First-principles data

HSE06 run on FeV(PO4)2F2 (space group P-1) (remark: without scattering by spins) finished: lattice thermal conductivity along a at 300 K by the Boltzmann equation in HSE06 = 5.41 W/(m K), lattice thermal conductivity along b at 300 K by the Boltzmann equation in HSE06 = 3.85 W/(m K), lattice thermal conductivity along c at 300 K by the Boltzmann equation in HSE06 = 4.98 W/(m K), mean lattice thermal conductivity with one isotope of each element at 300 K by the Boltzmann equation in HSE06 = 4.35 W/(m K), lattice thermal conductivity in its best direction at 300 K by the Boltzmann equation in HSE06 = 6.59 W/(m K)
HSE06 run on ilmenite-type zinc metagermanate finished: computed band gap = 4.2 eV
r2SCAN run on Ir2Mg3Y4 (space group P2/m, #10) finished: phonon-limited resistivity at 300 K = 49 μΩ cm
r2SCAN+rVV10 run on Sr2CaSb2 (space group Ibam) finished: volume = 38 Å³/atom
r2SCAN run on AlCoFe4 (space group P4/mmm, #123) finished: density = 7.21 g/cm³, energy above competing phases = 74 meV/atom, cohesive energy = 4.63 eV/atom, states at Fermi level = 0.59 per eV per atom
HSE06 run on TiLaSbO6 (space group P312, #149) finished: formation energy = -2.7 eV/atom
r2SCAN run on Heusler Cu2HfAl (space group Fm-3m) finished: density = 9.45 g/cm³, energy above competing phases = 14 meV/atom, cohesive energy = 4.79 eV/atom, states at Fermi level = 0.28 per eV per atom
r2SCAN run on Pt4Ba8K (space group C2/m, #12) (remark: the magnetic order is undecided) finished: net magnetic moment = 0.0 μB/atom
r2SCAN run on zirconium sulfocarbide (Zr2CS) (space group R-3m, #166) finished: bulk modulus = 165 GPa; vs measured: Zr2CS (MAX 211): bulk modulus = 186 GPa (anvil cell compression)
r2SCAN run on Hf3AlC (space group Pm-3m) finished: volume = 18 Å³/atom
Boltzmann equation in r2SCAN run on Zn4MgO5 (space group P3m1, #156) finished: ratio of the best direction's lattice thermal conductivity to the worst's at 300 K by the Boltzmann equation in r2SCAN = 1.88, lattice thermal conductivity in its worst direction at 300 K by the Boltzmann equation in r2SCAN = 19.00 W/(m K), mean width of the phonons, as a share of their frequency, at 300 K by the Boltzmann equation in r2SCAN = 0.82 %, mean lattice thermal conductivity in r2SCAN at 300 K = 30.19 W/(m K)
r2SCAN0 run on AlCs3O3 (space group P2_1/c, #14) finished: computed least direct gap = 4.86 eV, density = 4.82 g/cm³, energy above competing phases = -10 meV/atom